Calculated properties

Calculations on orthorhombic CoFe<sub>7</sub> (space group Fmmm) with r²SCAN (remark: doubtful: it relaxed to a cell whose proportions differ from the given one's by over 8%) yield a net magnetic moment of 2.6 μB per atom. With HSE, we obtain for monoclinic PuRb<sub>2</sub>O<sub>2</sub>Br<sub>4</sub> (space group C2/m) a net magnetic moment of 0.2 μB per atom.